Q: What does GGA-PBEsol give for NaH2N [I-4] (at 2 GPa) (remark: doubtful)?
A: The hole conductivity effective mass (directional harmonic mean) is 4.399 m_0.

Task: estimate the GGA-PBEsol result for ScGaO3 [C2/m] (remark: doubtful).
Answer: hole conductivity effective mass (directional harmonic mean) 1.369 m_0